Calculated properties

We ran PBEsol+SOC on HfPo (Fm-3m, no. 225) and found that its density of electronic states g(E) within roughly 0.2 eV on either side of the Fermi level is 1.114 states/eV per atom and its average Fermi velocity is 4.567 10⁵ m/s.
When the α-Ti(10-11) surface (film thickness 6.6 Å) is calculated with LDA, the density of electronic states g(E) within roughly 0.2 eV on either side of the Fermi level is 2.175 states/eV per atom.
We ran HSE06 on the AgCu6(100) surface (Immm, no. 71) (film thickness 3.9 Å) and found that its density of electronic states g(E) within roughly 0.2 eV on either side of the Fermi level is 0.248 states/eV per atom.
We ran r²SCAN on the (100) surface of NbW4Mo (C2/m) (15.5 Å film) and found that its density of electronic states g(E) within roughly 0.2 eV on either side of the Fermi level is 0.539 states/eV per atom.